Computed values

Al₆P₅As (P3m1) | GFN1-xTB (tight binding) | shear modulus (Hill average) 35.50 GPa | Young's modulus (Hill average) 90.91 GPa | elastic constant C11 123.5 GPa | elastic constant C12 45.48 GPa | elastic constant C13 38.00 GPa | elastic constant C33 131.4 GPa
ZrSnO4 (Cmmm) | GGA-PBEsol | volume 12.5 Å³ per atom
intermetallic V₃Ga (Pm3̄n), using the Nb₃Ga cell parameters | GGA-PBE (remark: doubtful) | net magnetic moment 0.48 μB per atom
HfZrNi2Sn2 (R3m), +2% uniaxial strain along [0001], other dimensions held | PET-MAD-S 1.6+D3(BJ) (machine-learned potential) | energy relative to the unstrained cell 4.707 meV/atom | uniaxial stress, positive in tension 3.982 GPa
ilmenite-type MnSnO₃, P = 12 GPa | GGA-PBEsol | net magnetic moment 0.00 μB per atom
GeSc₄Te₇ (P3̄m1) | r²SCAN (remark: doubtful: it includes the strain energy of another functional's geometry) | formation energy -1.15 eV per atom
ordered Mg₀.₂₅Cd₀.₂₅Zn₀.₅Te (Cm), biaxial ε∥ = +1.5%, (001) plane | PBE+D3(BJ) | computed smallest direct gap 1.384 eV
Ta4SeP, sheet | GGA-PBEsol (remark: doubtful) | work function 3.86 eV
scandium gallium oxide ScGaO₃ (P6₃/mmc), uniaxial strain ε = -2% along [0001] | MACE-MPA-0 (machine-learned potential) | energy relative to the unstrained cell 2.326 meV/atom | uniaxial stress, positive in tension -3.263 GPa
GaB₄P₄As (R3m) | GGA-PBEsol | density of states within about 0.2 eV of the Fermi level 0.092 states/eV per atom
lead hafnium tin oxide Pb₂HfSnO₆ (P4mm), P4mm configuration, 33% heteroatomic pairs | r²SCAN | energy relative to the I4mm order 8.069 meV/atom
tantalum selenide TaSe₂, isolated sheet | r²SCAN | density of states at the Fermi level 0.601 states/eV per atom
intermetallic NiCo₉Al₂ (P3̄m1), P = 2.5 GPa | GGA-PBEsol | net magnetic moment 1.09 μB per atom
GaSbP₂ (P4̄m2), P = 1.5 GPa | r²SCAN | density of states at the Fermi level 0.441 states/eV per atom | mean Fermi velocity 5.744 10⁵ m/s
zirconium niobium nitride Zr₂NbN₃ (P3̄m1), biaxial ε∥ = +3.6%, (112̄0) plane | GGA-PBE | density of states within about 0.2 eV of the Fermi level 0.407 states/eV per atom | energy relative to the unstrained cell 43.35 meV/atom | mean in-plane stress, positive in tension 15.89 GPa
intermetallic HfVRe (Imma), sheared by +4.5% between the [001] and [100] axes | PET-MAD-S 1.6 (machine-learned potential) | energy relative to the unstrained cell 6.556 meV/atom | shear stress 2.899 GPa